Calculated properties

With r2SCAN+rVV10, we obtain for Si1 Ta2 Te4 [P2₁/c] a b-axis hole effective mass of 0.45 m_0, a hole effective mass at 20° from the c axis of 1.1 m_0 and a hole eff. mass (20° from bc-plane normal) of 1.3 m_0.
With r²SCAN, we obtain for CaAgScS3 [Cmcm] a c-axis hole effective mass of 0.45 m_0, a hole eff. mass (a direction) of 1.2 m_0 and a b-axis hole effective mass of 2.9 m_0.
With r2SCAN+rVV10, we obtain for Br4 Gd1 H2 Y1 [P-6m2] an ab-plane hole mass of 1.7 m_0 and a c-axis hole effective mass of 1.1 m_0.
With r2SCAN+U, we obtain for LaCrRuO₆ (lanthanum chromium ruthenium oxide) [P-1] a hole eff. mass (5° from a) of 4.7 m_0, a hole effective mass at 11° from the c axis of 9.1 m_0 and an effective hole mass at 11 degrees from the direction perpendicular to the a–c plane of 19 m_0.
With r2SCAN+rVV10, we obtain for La₃AuSnSe₇ (lanthanum gold tin selenide) [P6₃] an ab-plane hole mass of 0.81 m_0 and a c-axis hole effective mass of 2.4 m_0.
With r²SCAN, we obtain for Ho₂UN₄ (holmium uranium nitride) [Pbam] a c-axis hole effective mass of 1.0 m_0, a b-axis hole effective mass of 1.3 m_0 and a hole eff. mass (a direction) of 1.9 m_0.
Calculations on K₂CuMgCl₅ (potassium copper magnesium chloride) [Cmc2₁] with r2SCAN+rVV10 yield a hole eff. mass (a direction) of 1.7 m_0 and a c-axis hole effective mass of 9.1 m_0.
With r²SCAN, we obtain for TiO₂ (titanium oxide) [P3₁21] an ab-plane hole mass of 3.3 m_0 and a c-axis hole effective mass of 2.3 m_0. Experimentally, TiO2 (anatase, I41/amd) has a hole mass of 0.8 m_e (298 K).
With r2SCAN+U, we obtain for La1 Mn1 O6 Sb1 Sr1 [Pc] a b-axis hole effective mass of 4.0 m_0, a hole eff. mass (9° from a) of 4.1 m_0 and a m* of holes at 9° from the normal to (001) of 6.2 m_0.
With r2SCAN+rVV10, we obtain for Cs₂Ho₂PaS₆ (cesium holmium protactinium sulfide) [C2/m] a hole eff. mass (a direction) of 34 m_0.
Calculations on CaZn₃O₄ (calcium zinc oxide) [Cm] with r²SCAN yield a b-axis hole effective mass of 1.9 m_0, a m*h (∥ [10−1]) of 3.3 m_0 and a m* of holes at 20° from the normal to (001) of 8.1 m_0.
Calculations on sarcopside-type Mg₃(PO₄)₂ with r²SCAN yield a hole eff. mass (8° from bc-plane normal) of 3.3 m_0, a hole effective mass at 8° from the c axis of 15 m_0 and a b-axis hole effective mass of 28 m_0.
With r²SCAN, we obtain for LaTiO2N [I212121] a b-axis hole effective mass of 0.51 m_0, a hole eff. mass (a direction) of 1.0 m_0 and a c-axis hole effective mass of 39 m_0.
With r2SCAN+rVV10, we obtain for CaZn₂Cl₆ (calcium zinc chloride) [C2/m] a b-axis hole effective mass of 0.97 m_0, a hole effective mass along a direction 2° from [101] of 15 m_0 and a hole effective mass along a direction 10° from [10−1] of 46 m_0.
Calculations on monoclinic ErNiO₃ with r2SCAN+U yield a m* of holes at 14° from the normal to (001) of 0.40 m_0, a b-axis hole effective mass of 0.99 m_0 and a hole eff. mass (14° from a) of 1.6 m_0.
Calculations on CuTiF₆ (copper titanium fluoride) [I4/mmm] with r²SCAN yield an ab-plane hole mass of 8.8 m_0 and a c-axis hole effective mass of 1.0 m_0.
Calculations on BaMnWO₆ (barium manganese tungsten oxide) [P312] with r2SCAN+U yield an ab-plane hole mass of 2.6 m_0 and a c-axis hole effective mass of 4.7 m_0.
With r2SCAN+U, we obtain for CaCoNpO₆ (calcium cobalt neptunium oxide) [P-31c] an ab-plane hole mass of 3.1 m_0 and a c-axis hole effective mass of 2.9 m_0.
Calculations on Br1 F6 K2 P1 [C2/m] with r²SCAN yield a b-axis hole effective mass of 32 m_0 and a hole eff. mass (6° from a) of 34 m_0.
Calculations on C2H4N6O [Pnn2] with r2SCAN+rVV10 yield a c-axis hole effective mass of 1.6 m_0, a b-axis hole effective mass of 4.6 m_0 and a hole eff. mass (a direction) of 6.3 m_0.
With r2SCAN+rVV10, we obtain for Cs₃Ac₂NpSe₆ (cesium actinium neptunium selenide) [C2/m] a b-axis hole effective mass of 5.0 m_0, a hole eff. mass (6° from bc-plane normal) of 15 m_0 and a hole effective mass at 6° from the c axis of 26 m_0.
Calculations on O5 Si2 Sr1 [Cmce] with r²SCAN yield a hole eff. mass (a direction) of 0.81 m_0, a b-axis hole effective mass of 6.9 m_0 and a c-axis hole effective mass of 28 m_0.
Calculations on Tl₂MgF₈ (thallium magnesium fluoride) [C2/m] with r²SCAN yield a m* of holes at 18° from the normal to (001) of 2.6 m_0 and a hole eff. mass (18° from a) of 7.4 m_0.
With r2SCAN+rVV10, we obtain for K₂Ca₃Cl₈ (potassium calcium chloride) [C2/m] a b-axis hole effective mass of 4.0 m_0, a hole effective mass at 2° from the c axis of 14 m_0 and a hole eff. mass (2° from bc-plane normal) of 41 m_0.
Calculations on KNa₃Au₂P₂ (potassium sodium gold phosphide) [Pm] with r²SCAN yield a b-axis hole effective mass of 0.67 m_0, a hole effective mass at 10° from the c axis of 0.98 m_0 and a hole eff. mass (10° from bc-plane normal) of 2.0 m_0.
With r2SCAN+U, we obtain for Mn2 Nb1 O24 P6 Ti3 [R3] an ab-plane hole mass of 46 m_0 and a c-axis hole effective mass of 10 m_0.
Calculations on K₂BaPb₃O₈ (potassium barium lead oxide) [R3m] with r²SCAN yield an ab-plane hole mass of 6.8 m_0 and a c-axis hole effective mass of 15 m_0.
Calculations on As2 Cr1 La1 O8 [P-3m1] with r2SCAN+U yield an ab-plane hole mass of 5.0 m_0.
Calculations on SnCl₄·5H₂O [C2/c] with r2SCAN+rVV10 yield a hole effective mass along a direction 9° from [10−1] of 9.2 m_0, a b-axis hole effective mass of 15 m_0 and a hole effective mass along a direction 12° from [101] of 28 m_0.
With r2SCAN+U, we obtain for CaCo3V4O12 [P1] an effective hole mass at 31 degrees from the direction perpendicular to the a–c plane of 2.6 m_0 and a hole effective mass at 7° from the c axis of 14 m_0.
With r²SCAN, we obtain for In₂WO₆ (indium tungsten oxide) [P4₂/mnm] an ab-plane hole mass of 2.1 m_0 and a c-axis hole effective mass of 2.5 m_0.
Calculations on Li₃NdY₂Se₆ (lithium neodymium yttrium selenide) [C2/m] with r²SCAN yield a mh* (⊥ ab plane) of 0.35 m_0, a b-axis hole effective mass of 1.9 m_0 and a hole eff. mass (a direction) of 2.0 m_0.